First-principles data

According to r2SCAN+rVV10, polar orthorhombic (Pca21) HfO2 with Si on 6.25% of the cation sites, with the dopants filling adjacent cation planes in turn, normal to the polar phase's b axis (stress-free, Hf30Si2O64 cell) has an effective coordination number of Si of 4.7, a mean bond length of Si of 1.758 Å, an effective coordination number of Hf of 6.5, a mean bond length of Hf of 2.118 Å, an effective coordination number of O of 3.1 and a mean bond length of O of 2.071 Å. At the r2SCAN+rVV10 level, tetragonal (P42/nmc) HfO2 with Si on 9.38% of the cation sites (stress-free, one quasi-random Hf29Si3O64 cell) (remark: the tetragonal cell is distorted, and is tetragonal only on average) shows an effective coordination number of Si of 4.0, a mean bond length of Si of 1.666 Å, an effective coordination number of Hf of 6.3, a mean bond length of Hf of 2.117 Å, an effective coordination number of O of 2.8 and a mean bond length of O of 2.033 Å. At the r2SCAN+rVV10 level, the P21/c monoclinic phase of HfO2 with Si dopants occupying 6.25% of cation sites (cell and ions relaxed to zero stress, single Hf30Si2O64 SQS cell) shows an effective coordination number of Si of 4.4, a mean bond length of Si of 1.724 Å, an effective coordination number of Hf of 6.5, a mean bond length of Hf of 2.115 Å, an effective coordination number of O of 3.1 and a mean bond length of O of 2.072 Å. At the r2SCAN+rVV10 level, antipolar orthorhombic Pbca Hf0.5Zr0.5O2 with a silicon cation fraction of 6.25% (epitaxial constraint: polar phase (111), biaxial strain +2%, orientation of lowest energy for this phase, 1 SQS, Hf15Zr15Si2O64) shows an effective coordination number of Si of 4.3, a mean bond length of Si of 1.724 Å, an effective coordination number of Hf of 6.6, a mean bond length of Hf of 2.143 Å, an effective coordination number of Zr of 6.7 and a mean bond length of Zr of 2.160 Å. At the r2SCAN+rVV10 level, 12.5 cation% Si-substituted m-phase ZrO2 (P21/c) with sequential dopant filling of contiguous cation layers stacked along the a direction of the polar phase (supercell of Zr28Si4O64, σij = 0 for all components) shows an effective coordination number of Si of 4.6, a mean bond length of Si of 1.726 Å, an effective coordination number of Zr of 6.4, a mean bond length of Zr of 2.126 Å, an effective coordination number of O of 2.9 and a mean bond length of O of 2.037 Å. At the r2SCAN+rVV10 level, monoclinic (P21/c) ZrO2 with Si on 6.25% of the cation sites (clamped to the polar phase's (111) plane at -1% biaxial strain, in its own lowest orientation, one quasi-random Zr30Si2O64 cell) (remark: the monoclinic phase is strongly distorted) shows an effective coordination number of Si of 4.0, a mean bond length of Si of 1.669 Å, an effective coordination number of Zr of 6.2, a mean bond length of Zr of 2.124 Å, an effective coordination number of O of 2.9 and a mean bond length of O of 2.071 Å. According to r2SCAN+rVV10, monoclinic (P21/c) ZrO2 with Si on 3.12% of the cation sites and uncompensated vacancies on 3.12% of the O sites (stress-free, one quasi-random Zr31SiO62 cell) has an effective coordination number of Si of 3.0, a mean bond length of Si of 1.722 Å, an effective coordination number of Zr of 6.5, a mean bond length of Zr of 2.137 Å, an effective coordination number of O of 3.3 and a mean bond length of O of 2.122 Å. According to r2SCAN+rVV10, rutile TiO2 with 3 Ti replaced by Si in a supercell of 8 formula units (one special quasirandom structure, stress-free, space group P-1) (remark: not checked against measurements; functionals give different space groups) has an effective coordination number of Si of 5.3, a largest displacement of Si from its ideal site of 0.29 Å and a largest displacement of O from its ideal site of 0.23 Å.